Calculated properties

According to rSCAN, L10 PdMn (remark: doubtful: it includes the strain energy of another functional's geometry) has a ΔHf of -0.5 eV/atom.
At the DFT (PBE) level, In4Ga2PAs5 [C2] (remark: doubtful: it includes the strain energy of another functional's geometry) shows a ΔHf of -0.3 eV/atom.
At the DFT (PBE) level, NaMgCo6Si4 [Imm2] shows a maximum local spin moment of 0.000 μ_B.
At the DFT (PBEsol) level, BiSb [R3m] (+4.5% uniaxial strain along [0001], other dimensions held) (remark: without LO-TO splitting) shows a maximum zone-center phonon frequency (no LO-TO splitting) of 129 cm^-1.
At the GW (G0W0@PBE) level, ScYGaN3 [P3m1] (on the lattice of ScInGaN3) shows a calculated minimum direct energy gap of 2.528 eV.
At the r²SCAN+D3(BJ)-ATM level, Nb₂SeS [P6̄m2] shows a volume per atom of 17 Å^3/atom.
At the PET-MAD-S 1.6 (machine-learned potential) level, CdZn2Te3 [I-4m2] (+3% shear strain between [001] and [110]) (remark: without LO-TO splitting) shows a maximum zone-center phonon frequency (no LO-TO splitting) of 185 cm^-1.
At the DFT (PBEsol) level, VCa₂N₃ [C2/c] (remark: without LO-TO splitting) shows a maximum zone-center phonon frequency (no LO-TO splitting) of 933 cm^-1.
According to DFT (PBE), Al3AsSb2 [Cc] has a calculated band gap of 1.2 eV.
According to PET-OMat-S (machine-learned potential), Ta₃Si₃CGe₅ [P3m1] has a lowest optical phonon frequency at Γ (imaginary shown as negative) of 29.54 cm^-1.
At the MACE-MPA-0 (machine-learned potential) level, HfTiB4 [P6/mmm] (+1.2% uniaxial strain along [0001]) shows a volume per atom of 9 Å^3/atom.
At the DFT (PBE) level, a nanosheet of MoWSe₄ shows a mean 2D Young's modulus of 108.5 N/m.